First-principles data

pristine rutile TiO₂(110), reaction Ti* + 2 In(CH3)3(g) → [2 In in Ti's place, with 2 CH3 adsorbed]* + Ti(CH3)4(g) at a top Ti atom (originally bonded to 5 O), A = 1.15 nm² per surface cell by ωB97M-V//r2SCAN+rVV10 (remark: not checked against measurements; a state may be metastable; sensitive to the slab's thickness; the new atom lies far from the old one's site) → conversion reaction energy 1.30 eV